[LAK on r²SCAN geometries] non-crystalline In–Ga–Zn oxide with [In]:[Ga]:[Zn] = 2:1:2, O atom (bonded to 1 In, 1 Ga and 2 Zn; 3.09 Å from the defect) at an O vacancy holding one H (charge -1; as H on metal; the missing O was bonded to 2 In and 1 Ga; nearest metals Ga at 1.6 Å, In at 1.6 Å, In at 2.8 Å, Ga at 3.2 Å and Zn at 3.5 Å) (remark: such values missed their lab check; a learned potential made the glass; it may ionize in a larger cell; metals trap two of the electrons, and in HSE06 such forms are almost never as stable as charge +1; the sign means little, as η is near 1): C_Q(¹⁷O) = -1.52 MHz
[r2SCAN] a-GaZnO (Ga:Zn = 2:1), O atom (bonded to 2 Ga and 1 Zn; 2.78 Å from the defect) at interstitial H (charge -1; as H on metal; nearest metals Ga at 1.6 Å, Zn at 2.1 Å, Zn at 2.8 Å, Ga at 2.9 Å and Zn at 3.5 Å) (remark: such values missed their lab check; a learned potential made the glass; usually not the lowest form at this charge; includes a lasting rearrangement of the glass): C_Q(¹⁷O) = 5.64 MHz, asymmetry parameter of the nuclear quadrupole interaction = 0.08
[HSE06 on r²SCAN geometries] non-crystalline In–Ga–Zn oxide with [In]:[Ga]:[Zn] = 1:4:1, O atom (bonded to 1 In and 2 Ga at 1.82 to 2.21 Å), undefected host, quenched structure no. 8 (remark: such values missed their lab check; a learned potential made the glass): C_Q(¹⁷O) = 5.13 MHz
[r2SCAN] amorphous In-Ga-Zn oxide (In:Ga:Zn = 2:1:1), O atom (bonded to 1 In and 2 Ga; 3.41 Å from the defect) at interstitial H (charge -1; as a hydroxyl; nearest metals Ga at 2.4 Å, In at 2.5 Å, Ga at 2.7 Å, Zn at 2.7 Å and In at 2.7 Å) (remark: such values missed their lab check; a learned potential made the glass; metals trap two of the electrons, and in HSE06 such forms are almost never as stable as charge +1; includes a lasting rearrangement of the glass): C_Q(¹⁷O) = -4.02 MHz, asymmetry parameter of the nuclear quadrupole interaction = 0.46
[r2SCAN] a-InZnO (In:Zn = 5:1), O atom (bonded to 2 In and 2 Zn; 2.73 Å from the defect) at an O vacancy (charge +2; the missing O was bonded to 4 In; nearest metals In at 2.3 Å, In at 2.7 Å, In at 2.7 Å, In at 2.9 Å and In at 3.5 Å) (remark: such values missed their lab check; a learned potential made the glass; includes a lasting rearrangement of the glass): C_Q(¹⁷O) = -1.05 MHz, asymmetry parameter of the nuclear quadrupole interaction = 0.39
[r2SCAN] non-crystalline In–Ga–Zn oxide with [In]:[Ga]:[Zn] = 3:2:1, O atom (bonded to 2 In, 1 Ga and 1 Zn; to 2 In and 1 Ga without the defect; 3.01 Å from the defect) at an O vacancy holding one H (charge +1; as H on metal; the missing O was bonded to 1 In, 1 Ga and 1 Zn; nearest metals Ga at 1.8 Å, In at 2.1 Å, Zn at 2.3 Å, Ga at 3.1 Å and In at 3.7 Å) (remark: such values missed their lab check; a learned potential made the glass; the sign means little, as η is near 1): C_Q(¹⁷O) = 2.95 MHz, asymmetry parameter of the nuclear quadrupole interaction = 0.99
[r2SCAN] a-InZnO (In:Zn = 2:1), O atom (bonded to 4 In and 1 Zn; to 3 In and 1 Zn without the defect; 2.93 Å from the defect) at interstitial H (charge -1; as H on metal; nearest metals In at 1.8 Å, In at 1.9 Å, In at 3.0 Å, In at 3.4 Å and Zn at 3.7 Å) (remark: such values missed their lab check; a learned potential made the glass; usually not the lowest form at this charge; includes a lasting rearrangement of the glass): C_Q(¹⁷O) = 2.67 MHz, asymmetry parameter of the nuclear quadrupole interaction = 0.40
[r2SCAN] amorphous In-Ga-Zn oxide (In:Ga:Zn = 5:1:3), O atom (bonded to 3 In and 1 Zn at 1.90 to 2.36 Å), defect-free, quenched sample 6 (remark: such values missed their lab check; a learned potential made the glass): C_Q(¹⁷O) = -2.40 MHz, asymmetry parameter of the nuclear quadrupole interaction = 0.70
[LAK on r²SCAN geometries] non-crystalline In–Ga–Zn oxide with [In]:[Ga]:[Zn] = 5:1:6, O atom (bonded to 1 In and 3 Zn; 3.03 Å from the defect) at an O vacancy holding two H (charge 0; as two H on metals; the missing O was bonded to 4 Zn; nearest metals Zn at 1.9 Å, Zn at 1.9 Å, Zn at 1.9 Å, Zn at 2.2 Å and Ga at 3.5 Å) (remark: such values missed their lab check; a learned potential made the glass): C_Q(¹⁷O) = 1.71 MHz
[r2SCAN] amorphous In-Ga-Zn oxide (In:Ga:Zn = 4:1:1), O atom (bonded to 2 In, 1 Ga and 1 Zn at 1.86 to 2.39 Å), defect-free, quenched sample 7 (remark: such values missed their lab check; a learned potential made the glass): C_Q(¹⁷O) = 3.52 MHz, asymmetry parameter of the nuclear quadrupole interaction = 0.78
[HSE06 on r²SCAN geometries] a-InZnO (In:Zn = 1:3), O atom (neighbours Zn at 1.92 Å (which has 3 O), Zn at 1.98 Å (4 O), In at 2.15 Å (6 O); 2.23 Å from the defect) at an O vacancy with one H 3.9 Å away (charge -1; as H on metal; the missing O was bonded to 1 In and 3 Zn; the metals nearest to the vacant site are Zn at 1.5 Å, Zn at 1.7 Å, Zn at 1.8 Å, Zn at 2.6 Å and Zn at 2.9 Å) (remark: such values missed their lab check; a learned potential made the glass; metals trap two of the electrons, and in HSE06 such forms are almost never as stable as charge +1): C_Q(¹⁷O) = 4.71 MHz, asymmetry parameter of the nuclear quadrupole interaction = 0.78
[LAK on r²SCAN geometries] a-InGaO (In:Ga = 1:1), O atom (bonded to 1 In and 2 Ga; 3.43 Å from the defect) at interstitial H (charge -1; as a hydroxyl; nearest metals Ga at 2.6 Å, In at 2.6 Å, In at 2.6 Å, Ga at 3.1 Å and In at 3.2 Å) (remark: such values missed their lab check; a learned potential made the glass; it may ionize in a larger cell; metals trap two of the electrons, and in HSE06 such forms are almost never as stable as charge +1; includes a lasting rearrangement of the glass): C_Q(¹⁷O) = 5.18 MHz
[HSE06 on r²SCAN geometries] non-crystalline In–Ga–Zn oxide with [In]:[Ga]:[Zn] = 1:1:4, O atom (bonded to 2 In and 2 Zn at 1.93 to 2.52 Å), undefected host, quenched structure no. 6 (remark: such values missed their lab check; a learned potential made the glass): C_Q(¹⁷O) = 2.31 MHz
[r2SCAN] a-GaZnO (Ga:Zn = 5:1), O atom (bonded to 3 Ga at 1.85 to 1.88 Å), undefected host, quenched structure no. 6 (remark: such values missed their lab check; a learned potential made the glass): C_Q(¹⁷O) = 5.84 MHz, asymmetry parameter of the nuclear quadrupole interaction = 0.49
[LAK on r²SCAN geometries] amorphous In-Ga-Zn oxide (In:Ga:Zn = 2:3:1), O atom (bonded to 1 In, 1 Ga and 1 Zn; to 2 In, 1 Ga and 1 Zn without the defect; 2.81 Å from the defect) at an O vacancy holding two H (charge 0; as two H on metals; the missing O was bonded to 1 In and 2 Ga; nearest metals Ga at 2.0 Å, In at 2.1 Å, Ga at 2.5 Å, In at 3.0 Å and Ga at 3.4 Å) (remark: such values missed their lab check; a learned potential made the glass): C_Q(¹⁷O) = -3.14 MHz
[LAK on r²SCAN geometries] a-GaZnO (Ga:Zn = 1:1), O atom (bonded to 2 Ga and 2 Zn; 3.06 Å from the defect) at an O vacancy (charge +2; the missing O was bonded to 2 Ga and 1 Zn; nearest metals Zn at 1.5 Å, Ga at 2.1 Å, Ga at 2.9 Å, Zn at 3.1 Å and Ga at 3.3 Å) (remark: such values missed their lab check; a learned potential made the glass; includes a lasting rearrangement of the glass): C_Q(¹⁷O) = 2.01 MHz
[r2SCAN] a-InGaO (In:Ga = 1:5), O atom (neighbours Ga at 1.85 Å (which has 3 O), Ga at 1.92 Å (4 O), Ga at 2.05 Å (5 O); 2.36 Å from the defect) at an O vacancy holding one H (charge +1; as H on metal; the missing O was bonded to 3 Ga; nearest metals Ga at 1.7 Å, Ga at 2.1 Å, Ga at 2.2 Å, Ga at 3.4 Å and Ga at 3.6 Å) (remark: such values missed their lab check; a learned potential made the glass; the structure isn't a minimum in HSE06): C_Q(¹⁷O) = 6.66 MHz, asymmetry parameter of the nuclear quadrupole interaction = 0.72
[LAK on r²SCAN geometries] a-GaZnO (Ga:Zn = 1:2), O atom (bonded to 4 Zn; 3.56 Å from the defect) at interstitial H (charge -1; as a hydroxyl; nearest metals Zn at 2.4 Å, Zn at 2.4 Å, Ga at 2.5 Å, Zn at 2.9 Å and Zn at 3.1 Å) (remark: such values missed their lab check; a learned potential made the glass; metals trap two of the electrons, and in HSE06 such forms are almost never as stable as charge +1; includes a lasting rearrangement of the glass): C_Q(¹⁷O) = 2.35 MHz
[HSE06 on r²SCAN geometries] non-crystalline In–Ga–Zn oxide with [In]:[Ga]:[Zn] = 3:1:1, O atom (bonded to 1 In and 2 Ga; 2.61 Å from the defect) at interstitial H (charge +1; as a hydroxyl; nearest metals In at 2.4 Å, Zn at 2.6 Å, In at 2.6 Å, In at 2.9 Å and Ga at 3.0 Å) (remark: such values missed their lab check; a learned potential made the glass): C_Q(¹⁷O) = 5.14 MHz
[HSE06 on r²SCAN geometries] amorphous In-Ga-Zn oxide (In:Ga:Zn = 2:1:3), O atom (bonded to 2 In and 2 Zn; 3.60 Å from the defect) at interstitial H (charge -1; as H on metal; nearest metals Zn at 1.5 Å, Zn at 1.8 Å, Zn at 1.9 Å, Zn at 2.9 Å and Zn at 3.4 Å) (remark: such values missed their lab check; a learned potential made the glass; usually not the lowest form at this charge; includes a lasting rearrangement of the glass): C_Q(¹⁷O) = -2.02 MHz
[LAK on r²SCAN geometries] non-crystalline In–Ga–Zn oxide with [In]:[Ga]:[Zn] = 3:1:2, O atom (bonded to 1 In and 2 Ga; 4.00 Å from the defect) at an O vacancy (charge 0; the missing O was bonded to 3 In; nearest metals In at 1.9 Å, In at 1.9 Å, In at 2.3 Å, Zn at 3.5 Å and Zn at 3.5 Å) (remark: such values missed their lab check; a learned potential made the glass): C_Q(¹⁷O) = 4.81 MHz
[r2SCAN] amorphous In-Ga oxide (In:Ga = 2:1), O atom (bonded to 2 In and 1 Ga; 3.92 Å from the defect) at an O vacancy holding one H (charge +1; as H on metal; the missing O was bonded to 4 In; nearest metals In at 2.1 Å, In at 2.1 Å, In at 2.4 Å, In at 2.5 Å and Ga at 3.4 Å) (remark: such values missed their lab check; a learned potential made the glass): C_Q(¹⁷O) = 5.42 MHz, asymmetry parameter of the nuclear quadrupole interaction = 0.05
[HSE06 on r²SCAN geometries] non-crystalline In–Ga–Zn oxide with [In]:[Ga]:[Zn] = 1:1:2, O atom (bonded to 1 In, 1 Ga and 2 Zn; 3.12 Å from the defect) at an O vacancy holding two H (charge +2; as one H on metal and a hydroxyl; the missing O was bonded to 2 In and 2 Zn; nearest metals Zn at 1.9 Å, In at 2.2 Å, In at 2.5 Å, Zn at 2.6 Å and Ga at 3.3 Å) (remark: such values missed their lab check; a learned potential made the glass): C_Q(¹⁷O) = -2.54 MHz
[HSE06 on r²SCAN geometries] amorphous Ga2O3, O atom (bonded to 3 Ga; 2.79 Å from the defect) at interstitial H (charge +1; as a hydroxyl; nearest metals Ga at 2.5 Å, Ga at 2.5 Å, Ga at 2.8 Å, Ga at 2.9 Å and Ga at 3.2 Å) (remark: such values missed their lab check; a learned potential made the glass; includes a lasting rearrangement of the glass): C_Q(¹⁷O) = 5.07 MHz